DFT results

compound, symmetry, functional, Na–neighbour distance averaged over the 4 closest atoms [Å]
NaLi3Cu4O4, "Imm2, no. 44", DFT-PBEsol, 2.193
NaGeSiN3, "Cm, no. 8", DFT-PBE, 2.465